Calculated properties

[r2SCAN+rVV10] orthorhombic CoS2 [#58], dilute Ni impurity: heat of solution of Ni on Co's site = -1.27 eV, heat of solution of Ni on Co's site at saturation = 0.11 eV, change of volume by one atom of Ni on Co's site = 3.7 Å³